[optB88-vdW] Sn5Se5S (C2/m): D(E) averaged from about 0.4 eV below to about 0.4 eV above E_F = 0.423 states/eV per atom
[rVV10] trigonal TaMoS3Se (P3m1), V_S⁰ defect (site 6 of 6), 36-atom cell: D(E) averaged from about 0.4 eV below to about 0.4 eV above E_F = 0.325 states/eV per atom
[GGA-PBEsol] h-TiAl2: D(E) averaged from about 0.4 eV below to about 0.4 eV above E_F = 0.489 states/eV per atom
[r2SCAN meta-GGA] B11 TiAu (P4/nmm), Ag_Au defect, 12.5% Ag: D(E) averaged from about 0.4 eV below to about 0.4 eV above E_F = 0.536 states/eV per atom
[AM05] Mn2Fe3Pd3Ni2 (P4mm), Pt substituting for Ni (next to 4 Fe, 4 Mn and 4 Ni), 25% Pt (remark: not the ground state): D(E) averaged from about 0.4 eV below to about 0.4 eV above E_F = 0.912 states/eV per atom, spin polarization P close to the Fermi level = -43.84 %, total spin moment m_s of the cell = 36.44 μ_B, largest local spin magnetic moment μ_spin = 3.624 μ_B
[HISS] Pd3Ag7 (P-1), Pt substituting for Ag (site 3 of 4), 1 in 21: D(E) averaged from about 0.4 eV below to about 0.4 eV above E_F = 0.202 states/eV per atom
[r2SCAN meta-GGA] monoclinic Li6Ce2BiAs3 (Cm): D(E) averaged from about 0.4 eV below to about 0.4 eV above E_F = 1.193 states/eV per atom, spin polarization P close to the Fermi level = 89.77 %, largest local spin magnetic moment μ_spin = 0.845 μ_B
[HSE06 hybrid DFT] hexagonal ZrAuIn (P6_3/mmc), Zr_Au⁰ defect, 36-atom cell: D(E) averaged from about 0.4 eV below to about 0.4 eV above E_F = 0.426 states/eV per atom